First-principles data

Calculations on Cd replacing Zn (CdZn) (site 1 of 5) in ordered Mg$_{0.375}$Zn$_{0.625}$Se$_{0.5}$Te$_{0.5}$ (Pm) (1 in 10) with DFT (PBEsol) yield a substitution energy of 0.10 eV.
Calculations on GeSSe (P2$_1$/c) with PET-OMat-S+D3(BJ) (machine-learned potential) yield a formation energy of -0.33 eV/atom.
Calculations on Al replacing Sn (AlSn) in ZrSnCl$_6$ (R$\bar{3}$) (1 in 4) with r2SCAN meta-GGA yield a lattice constant a of 6.492 Å, a lattice constant c of 18.57 Å, a mean distance from the doped site to its 6 nearest neighbours of 2.340 Å and a change in volume per atom of 0.712 %.
With DFT-LDA, we obtain for a neutral Sb vacancy (4-fold site) in MgLa2Ni4Sb3 (P-4m2) (30-atom cell) a density of states within about 0.4 eV of the Fermi level of 0.742 states/eV per atom.